First-principles data

| formula | symmetry | system | method | remark | result |
|---|---|---|---|---|---|
| Ti(OiPr)4 adsorbed on amorphous HfO2 with 6.7 OH per nm² | - | molecularly adsorbed at 0.42 per nm² | ωB97M-V//r2SCAN+rVV10 | not checked against measurements; one small patch, and a learned potential made the glass | energy of adsorption, negative when adsorption is favorable -2.64 eV |
| InGaZnO4 (indium gallium zinc oxide) | P2/m, no. 10 | V_O–V_In center, Ga and Zn ordered in rows, charge -1, on the O site with 1 Zn at 1.98 Å and 3 In at 2.15 to 2.17 Å and the In site with 6 O at 2.15 to 2.21 Å, atom: In with 5 O at 2.08 to 2.23 Å, 2.4 Å from the defect | r2SCAN ΔSCF | such values missed their lab check, which had only other elements | ΔEB(In 3d) relative to the same site in the perfect lattice 0.10 eV; In 3d BE shift referenced to the mean over In sites in the pristine host 0.07 eV; initial-state contribution to the In 3d core-level shift relative to the same site in the perfect crystal 0.15 eV; core-hole screening component of the indium 3d XPS chemical shift vs. the same crystallographic site in the defect-free crystal -0.05 eV |
| gas-phase dissociation ZnMe(OPh)⁺ → Zn(OPh)⁺ + CH3 | - | - | ωB97M-V//ωB97X-D3(BJ) | not checked against measurements; a ground state's spin is unsure | reaction energy for dissociation at 0 K 3.24 eV |
| SiH3SiH2 adsorbate on NiSi2(111), Si-terminated | - | - | rev-vdW-DF2 | this method missed its lab check | reaction energy of formation from gaseous SiH4 and gaseous H2 -0.72 eV |